ReWS$_{3}$Se, 2D slab by PBEsol => near-Fermi-level density of states (DOS, window half-width ≈ 0.4 eV) 0.380 states/eV per atom